Calculated properties

When an O atom (bonded to 1 In, 1 Ga and 2 Zn; 2.53 Å from the defect) at interstitial H (charge -1; as H on metal; nearest metals Zn at 1.7 Å, In at 1.9 Å, Zn at 2.4 Å, In at 3.1 Å and Ga at 3.5 Å) in glassy InGaZnO₄ is calculated with r²SCAN (remark: such values missed their lab check; a learned potential made the glass; usually not the lowest form at this charge), the quadrupole coupling C_Q of ¹⁷O is 2.98 MHz and the field-gradient asymmetry η is 0.54. When an O atom (bonded to 3 In and 1 Zn at 1.99 to 2.27 Å) in amorphous In-Zn oxide (In:Zn = 1:1) (defect-free, quenched sample 2) is calculated with r²SCAN with semicore states (remark: such values missed their lab check; a learned potential made the glass), the quadrupole coupling C_Q of ¹⁷O is -0.98 MHz. We ran LAK on r²SCAN geometries on an O atom (bonded to 4 In at 2.10 to 2.30 Å) in non-crystalline In–Ga–Zn oxide with [In]:[Ga]:[Zn] = 3:1:2 (defect-free, quenched sample 2) (remark: such values missed their lab check; a learned potential made the glass) and found that its quadrupole coupling C_Q of ¹⁷O is 1.57 MHz. We ran HSE06 on r²SCAN geometries on an O atom (bonded to 3 In and 1 Ga; 3.62 Å from the defect) at interstitial H (charge +1; as a hydroxyl; nearest metals Ga at 2.4 Å, In at 2.6 Å, In at 2.7 Å, In at 2.8 Å and In at 3.1 Å) in non-crystalline In–Ga–Zn oxide with [In]:[Ga]:[Zn] = 2:1:3 (remark: such values missed their lab check; a learned potential made the glass) and found that its quadrupole coupling C_Q of ¹⁷O is -3.02 MHz. When an O atom (bonded to 3 Ga; 3.06 Å from the defect) (the lower in coupling of 2 such) at an O vacancy (charge 0; the missing O was bonded to 3 Ga; nearest metals Ga at 1.6 Å, Ga at 1.6 Å, Ga at 1.9 Å, Ga at 3.4 Å and Ga at 3.5 Å) in glassy Ga₂O₃ is calculated with LAK on r²SCAN geometries (remark: such values missed their lab check; a learned potential made the glass), the quadrupole coupling C_Q of ¹⁷O is 4.10 MHz. We ran r²SCAN on an O atom (bonded to 4 In at 2.17 to 2.26 Å) in non-crystalline In–Ga–Zn oxide with [In]:[Ga]:[Zn] = 2:1:1 (defect-free, quenched sample 3) (remark: such values missed their lab check; a learned potential made the glass) and found that its quadrupole coupling C_Q of ¹⁷O is 2.61 MHz and its field-gradient asymmetry η is 0.69. When an O atom (bonded to 3 Ga; 3.79 Å from the defect) at interstitial H (charge +1; as a hydroxyl; nearest metals Zn at 2.5 Å, Zn at 2.5 Å, Zn at 2.7 Å, Zn at 2.9 Å and Zn at 3.2 Å) in amorphous Ga-Zn oxide (Ga:Zn = 1:2) is calculated with r²SCAN (remark: such values missed their lab check; a learned potential made the glass; includes a lasting rearrangement of the glass), the quadrupole coupling C_Q of ¹⁷O is 4.71 MHz and the field-gradient asymmetry η is 0.50.